DFT results

Calculations on gaseous RhCp(CO)(OH2)⁺ (doublet, cation of: aqua(carbonyl)(cyclopentadienyl)rhodium) with ωB97X-D3(BJ) yield a spin population (Hirshfeld) of coordinated CO of 0.05 and a Hirshfeld spin population on the aqua ligand of 0.03.